Simulation summary

| crystal | space group | functional | result |
|---|---|---|---|
| Cu2MgTiO4 | P2/c | r2SCAN | ρ_calc 4.83 g/cm3; decomposition energy (negative if stable) 16 meV per atom; cohesive energy (E_coh) 5.40 eV atom⁻¹ |
| bismuth orthoborate (BiBO3) | P21/c | a fit to the RPA's screening (on r²SCAN's bands) | range-separation parameter μ 1.33 Å⁻¹ |